Within r2SCAN+D3(BJ), Ti2SnS5Te [P1] is found to have a volume of 22.5 Å³/atom.
Within mBEEF, CaHfN2 [P4/nmm] is found to have a volume of 15.6 Å³/atom.
AlAsGaSb [Pmc21] (+0.5% biaxial strain in the (100) plane) was studied in r2SCAN meta-GGA, where its volume equals 26.1 Å³/atom.
Within MACE-MPA-0 (machine-learned potential), AsB2Sb [R3m] is found to have a volume of 16.2 Å³/atom.